ZrCl<sub>3</sub> (P6<sub>3</sub>/mcm) / r²SCAN+rVV10 / ratio of absorption cross-section to particle volume for a small sphere suspended in water at wavelengths of 400 to 700 nm 11 μm²/μm³ / ratio of absorption cross-section to particle volume for a small sphere suspended in water at wavelengths of 700 to 1350 nm 11 μm²/μm³
Ca3Zn2Si3 (Cmcm) / r2SCAN / ratio of absorption cross-section to particle volume for a small sphere suspended in water at wavelengths of 400 to 700 nm 14 μm²/μm³ / ratio of absorption cross-section to particle volume for a small sphere suspended in water at wavelengths of 700 to 1350 nm 6.0 μm²/μm³
Zr<sub>3</sub>PdN (Cmcm) / r2SCAN / ratio of absorption cross-section to particle volume for a small sphere suspended in water at wavelengths of 400 to 700 nm 20 μm²/μm³ / ratio of absorption cross-section to particle volume for a small sphere suspended in water at wavelengths of 700 to 1350 nm 4.9 μm²/μm³
Sc2GeAs (R-3m) / r2SCAN / ratio of absorption cross-section to particle volume for a small sphere suspended in water at wavelengths of 400 to 700 nm 17 μm²/μm³ / ratio of absorption cross-section to particle volume for a small sphere suspended in water at wavelengths of 700 to 1350 nm 7.4 μm²/μm³
ScZr<sub>5</sub> (Amm2) / r2SCAN / ratio of absorption cross-section to particle volume for a small sphere suspended in water at wavelengths of 400 to 700 nm 12 μm²/μm³ / ratio of absorption cross-section to particle volume for a small sphere suspended in water at wavelengths of 700 to 1350 nm 4.1 μm²/μm³
Mn2FeNi (P4mm) / r2SCAN / ratio of absorption cross-section to particle volume for a small sphere suspended in water at wavelengths of 400 to 700 nm 15 μm²/μm³ / ratio of absorption cross-section to particle volume for a small sphere suspended in water at wavelengths of 700 to 1350 nm 3.8 μm²/μm³
La<sub>5</sub>SnBi<sub>4</sub> (I4/m) / r²SCAN+rVV10 / ratio of absorption cross-section to particle volume for a small sphere suspended in water at wavelengths of 400 to 700 nm 13 μm²/μm³ / ratio of absorption cross-section to particle volume for a small sphere suspended in water at wavelengths of 700 to 1350 nm 8.2 μm²/μm³
La<sub>2</sub>Ir<sub>4</sub>ZnAs<sub>3</sub> (P-4m2) / r2SCAN / ratio of absorption cross-section to particle volume for a small sphere suspended in water at wavelengths of 400 to 700 nm 13 μm²/μm³ / ratio of absorption cross-section to particle volume for a small sphere suspended in water at wavelengths of 700 to 1350 nm 5.3 μm²/μm³
Hf<sub>2</sub>RuRh (Fm-3m) / r2SCAN / ratio of absorption cross-section to particle volume for a small sphere suspended in water at wavelengths of 400 to 700 nm 15 μm²/μm³ / ratio of absorption cross-section to particle volume for a small sphere suspended in water at wavelengths of 700 to 1350 nm 7.9 μm²/μm³
TiSnSe<sub>4</sub> (C2/m) / r²SCAN+rVV10 / ratio of absorption cross-section to particle volume for a small sphere suspended in water at wavelengths of 400 to 700 nm 12 μm²/μm³ / ratio of absorption cross-section to particle volume for a small sphere suspended in water at wavelengths of 700 to 1350 nm 5.2 μm²/μm³
Rh7Bi4S4 (C2/m) / r2SCAN / ratio of absorption cross-section to particle volume for a small sphere suspended in water at wavelengths of 400 to 700 nm 14 μm²/μm³ / ratio of absorption cross-section to particle volume for a small sphere suspended in water at wavelengths of 700 to 1350 nm 5.4 μm²/μm³
YZr2Rh (P4mm) / r2SCAN / ratio of absorption cross-section to particle volume for a small sphere suspended in water at wavelengths of 400 to 700 nm 17 μm²/μm³ / ratio of absorption cross-section to particle volume for a small sphere suspended in water at wavelengths of 700 to 1350 nm 4.3 μm²/μm³